formula & symmetry & system & theory & remark & result \\
\hline
C2 Si1 Ta1(11-20) & No. 156 & 9.7 Å film & PBE & - & ⟨d$_{NN}$⟩ 1.919 Å; film thickness (nucleus to nucleus) 8.272 Å; minimum nearest-neighbour distance 1.813 Å \\
S5 Se2 Sn4 Te1 & No. 8 & - & LDA & doubtful: the gap is so narrow that the bands may be crossed or inverted & computed energy band gap 0.09 eV \\